| Formula | Symmetry | Case | Theory | Theoretical band gap [eV] | experiment |
|---|---|---|---|---|---|
| SrBaHfSnO6 | P4/mmm | - | HSE03 | 3.15 | - |
| Fe1 Mn1 Ni1 O4 | Imma, orthorhombic | - | LDA | 0.00 | - |
| aluminum nitride | - | same cell size and shape as GaN | PBE | 3.26 | unstrained AlN (2H, P63mc): band gap = 6.2 eV (direct) |
| Cu1 I1 In1 P1 | I2_12_12_1, orthorhombic | - | PBE | 0.24 | - |